DFT results

gaseous SiCpF2⁻ (singlet, anion of: (cyclopentadienyl)difluorosilicon) was studied in ωB97X-D3(BJ), where its net Hirshfeld charge on the Si atom equals 0.08 e, its net Hirshfeld charge on the C₅H₅ ligand equals -0.51 e and its Hirshfeld charge on each F atom equals -0.29 e.